First-principles data

melt-quenched amorphous (Nb$_{2}$O$_{5}$)$_{0.626}$(SiO$_{2}$)$_{0.374}$ by DFT-r2SCAN (remark: a learned potential made the glass) → static dielectric constant 17.3
amorphous Si57Ca43 oxide by r²SCAN with HSE06's shift (remark: a learned potential made the glass) → calculated Tauc gap 6.26 eV, refractive index at 633 nm 1.605
melt-quenched amorphous (HfO$_{2}$)$_{0.721}$(Ta$_{2}$O$_{5}$)$_{0.093}$(ZrO$_{2}$)$_{0.186}$ by DFT-r2SCAN (remark: a learned potential made the glass) → static dielectric constant 20.2
melt-quenched amorphous (SiO$_{2}$)$_{0.489}$(Nb$_{2}$O$_{5}$)$_{0.237}$(Ta$_{2}$O$_{5}$)$_{0.201}$(PbO)$_{0.072}$ by DFT-r2SCAN (remark: a learned potential made the glass) → static dielectric constant 12.3